Ge3TeSe2 in P3m1, no. 156; HSE; calculated bandgap energy 0.70 eV
Cu2MgSnTe4 in I-42m, no. 121; r²SCAN+rVV10; calculated bandgap energy 0.40 eV
Y2InN in Cmcm, no. 63; HSE; calculated bandgap energy 0.00 eV
Ca4GeN4 in P2_1/c, no. 14, start: r²SCAN; GW (G₀W₀@r²SCAN); calculated bandgap energy 2.69 eV
BiInTe2 in R-3m, no. 166; r²SCAN+rVV10; calculated bandgap energy 0.00 eV
Cu2SiTe2Se in Cmc21; HSE06 with spin-orbit coupling; calculated bandgap energy 0.95 eV
K3GeTe3 in C2/c, no. 15; an optimally tuned hybrid with spin-orbit coupling; calculated bandgap energy 2.50 eV
Cd3SeS2 in Fdd2, no. 43; HSE; calculated bandgap energy 1.86 eV
spinel MgRh2O4 in Fd-3m; HSE; calculated bandgap energy 3.14 eV
AgAuCl4 in C2/c; r²SCAN+D4; calculated bandgap energy 0.78 eV
Ca10Si3O12(SO4)3F2 in P-6, no. 174; HSE; calculated bandgap energy 6.36 eV
Zr2V2C3 in C2/m, no. 12; revTPSS; calculated bandgap energy 0.00 eV
ordered PbZr0.2Ti0.8O3 in Cmm2, no. 35; HSE; calculated bandgap energy 3.15 eV
Hf24ZrSi7O64 in P-42m, no. 111; HSE; calculated bandgap energy 6.27 eV
MgBeSn2P4 in I-4; HSE; calculated bandgap energy 1.88 eV
Zr2Au in I4/mmm, no. 139; r²SCAN; calculated bandgap energy 0.00 eV
La2SnAs in R-3m, no. 166; r²SCAN; calculated bandgap energy 0.00 eV
Sr5Si2N6 in P2_12_12_1, no. 19; r²SCAN; calculated bandgap energy 2.19 eV
Ba4Nb2WO12 in R-3m, no. 166; HSE; calculated bandgap energy 4.09 eV
BiSnSe2Br in C2/m, no. 12; HSE; calculated bandgap energy 0.68 eV
MgGaF5 in C2/c, no. 15; HSE; calculated bandgap energy 8.13 eV
Sc3AgN in I4/mcm, no. 140; r²SCANh; calculated bandgap energy 0.00 eV
CoZrF6 in R-3, no. 148; HSE; calculated bandgap energy 5.12 eV
Na7Ti16O32 in I-42m, no. 121; r²SCAN; calculated bandgap energy 0.00 eV